With r2SCAN meta-GGA, we obtain for Mg₈IrIn₂ (Immm, no. 71) a mean Bader basin volume (Mg) of 7.9 Å³, a mean Bader basin volume (Ir) of 62.5 Å³ and a mean Bader basin volume (In) of 52.8 Å³.